DFT results

With r2SCAN, we obtain for MgCo3Zn4O8 in P3m1 a magnetic moment per atom of 0.19 μ_B/atom.
With GLLB-SC, we obtain for GeBi3SbTe7 in P3m1 (-1.2% biaxial strain in the (0001) plane) a harmonic average of the effective mass of holes over crystal directions of 0.194 m0.
With LDA, we obtain for SnSiO4 in F222 a computed Eg (direct) of 2.366 eV.
Calculations on Ge3Si3N8 in R3 (+1.5% uniaxial strain along [0001], other dimensions held) with PBE yield a σ_uniaxial (tensile > 0) of 6.438 GPa.
Calculations on LaAgO2 in P-6m2 (-4.5% biaxial strain in (0001), no Poisson relaxation) with PW91 (remark: doubtful: it includes the strain energy of another functional's geometry) yield a strain energy of 48.79 meV per atom.
With PET-MAD-S 1.6 (machine-learned potential), we obtain for Sc4InN5 in Immm (+2.4% uniaxial strain along [001], other dimensions held) a strain energy of 7.796 meV per atom and a σ_uniaxial (tensile > 0) of 8.752 GPa.
Calculations on Al6P2As3Sb in Cm (uniaxial [001] strain of +0.8%) with HSE06 yield a computed bandgap of 2.09 eV.
With PBE+U, we obtain for Cs3MnO3 in P2_1/c a magnetic moment per atom of 0.00 μ_B/atom.
Calculations on PtPd2NiSi4 in Pm (-2.4% biaxial strain in the (001) plane) with revPBE yield an electronic density of states near the Fermi level (within about 0.2 eV) of 0.306 states/eV per atom.
Calculations on GeSi4C5 in R3m with PET-OMat-S (machine-learned potential) yield a lowest zone-centre optic mode frequency (negative when imaginary) of 131.5 cm-1.
Calculations on a two-dimensional crystal of Ge2PBr (in-plane strain: -2%, biaxial) with LDA yield a strain energy of 5.382 meV per atom and an average in-plane stress (tensile positive) of -2.223 N/m.
With rVV10, we obtain for ZrMoS4 in P2/m a D_calc of 4.276 g/cm3, an average nearest-neighbor distance of 2.494 Å, an a-axis length of 5.825 Å, a b of 3.475 Å, a lattice parameter c of 6.052 Å and a conventional unit cell angle β of 90.19 deg.
Calculations on SiO2 in I4/mmm (-2% uniaxial strain along [100]) with Vashishta (force field) yield a strain energy of 1.067 meV per atom and a σ_uniaxial (tensile > 0) of -0.883 GPa.
With PBE+D3(BJ), we obtain for WHfS3Te in P3m1 (2 GPa) an average volume per atom of 20.0 Å³ per atom.
Calculations on IrNi2GeSi2 in Pmm2 (4 GPa) with r2SCAN+SOC yield an electronic density of states near the Fermi level (within about 0.4 eV) of 0.247 states/eV per atom.
Calculations on LiFeHfO4 in I-4m2 with r2SCAN yield a maximum local spin moment of 4.011 μ_B.